{"formula": "NiGe", "sg": "Pm-3m", "xc": "DFT (r2SCAN)", "ΔHf [eV per atom]": 0.04}
{"formula": "Cu8 Fe1 Ni7 V8", "sg": "Pm, monoclinic", "xc": "DFT (r2SCAN)", "ΔHf [eV per atom]": -0.07}
{"formula": "Cu2 Te1", "sg": "C2/m, monoclinic", "observed": "Cu2 Te1 (phase not stated): formation enthalpy = -41.8 kJ/mol (298.15 K)", "xc": "DFT (LDA)", "ΔHf [eV per atom]": -0.02}
{"formula": "GaCl3", "sg": "P21/c", "observed": "GaCl3 (phase not stated): formation enthalpy = -524.7 kJ/mol (298 K)", "xc": "optB86b-vdW", "ΔHf [eV per atom]": -1.26}